Computed values

- Ta2O5 in Cmmm, Ag substituting for Ta, 1 in 8: PBEsol theoretical largest eigenvalue gap in the neighborhood of the Fermi level 1.181 eV, theoretical gap between the highest occupied and lowest unoccupied levels 0.000 eV; vs experiment: undoped Ta2O5 (phase not stated): band gap = 4.2 eV (300 K)
- monoclinic Y5CS5 in C2/m: PET-OMat-S (machine-learned potential) enthalpy of formation -1.8 eV per atom
- triclinic YBi2ScO6 in P1: WC (remark: doubtful: it includes the strain energy of another functional's geometry) E_mix (ref. Y3ScO6 and Bi3ScO6, both R-3) -1.854 meV per atom
- Ti4AlSb, (110)-oriented film, thickness: approx. 10 Å, indexing: ordered cell, substitution: Ta for outermost Ti: r2SCAN average DOS within approximately ±0.2 eV of the Fermi level 1.048 states/eV per atom
- trigonal In2Bi2Se5 in P-3m1, V_Se^{0} (next to 3 Bi), relative to the pure elements, supercell of 36 atoms: r2SCAN+D3(BJ) energy of formation 1.6 eV
- InAlO3 in R3, Zn substituting for Al (site 2 of 2), 1 in 8: r2SCAN total magnetic moment per cell 0.999 μ_B, largest atomic spin magnetic moment 0.127 μ_B
- monoclinic W2GeSi3 in P21/m: r2SCAN cell length a 4.564 Å, unit-cell parameter b 4.581 Å, unit-cell edge length c 7.932 Å
- orthorhombic Sc2AlSi2 in Immm, V_Al^{0}, relative to the pure elements, supercell of 40 atoms: HSE06 (remark: doubtful: it includes the strain energy of another functional's geometry) energy of formation 1.8 eV
- hexagonal ZrCrAlC in P-6m2, V_Al^{0} (18-fold site), cell size N_atoms = 32: optB88-vdW average DOS within approximately ±0.4 eV of the Fermi level 0.678 states/eV per atom, spin polarisation of the electronic states near the Fermi level 13.39 %, total magnetic moment per cell 12.47 μ_B, largest atomic spin magnetic moment 1.799 μ_B
- monoclinic HfCl2Br2 in P2/c, Se_Br, 1 out of 12: MACE-MPA-0+D3(BJ) (machine-learned potential) ΔE_sub 1.9 eV
- tetragonal VIr3In2 in P4/mmm: PBEsol average DOS within approximately ±0.2 eV of the Fermi level 0.689 states/eV per atom
- triclinic In3Ga2Al2As7 in P1, In_Ga^{0} (site 2 of 2), relative to the pure elements, supercell of 28 atoms: r2SCAN energy of formation 0.1 eV